DFT results

formula; symmetry; case; method; result
Co2NiSi6 (11-20) surface; P-3m1, #164; film 5.7 angstroms in thickness; DFT (PBEsol); work function 4.9 eV
C2SiTa; P63mc, #186; Sb incorporated on the Ta sublattice, x_Sb = 25%; DFT (LDA); density of states within about 0.4 eV of the Fermi level 0.259 states/eV per atom